DFT results

## SiHCl3* → SiHCl2* + Cl* on Si-terminated CoSi2(111) with 16.1 Si/nm² preadsorbed, 1.12 nm² cell
rev-vdW-DF2 results
remark: this method missed its lab check on clean surfaces' barriers; it binds differently on the clean surface
difference in gas-referenced transition-state energy between the covered and clean surfaces (covered − clean): -0.38 eV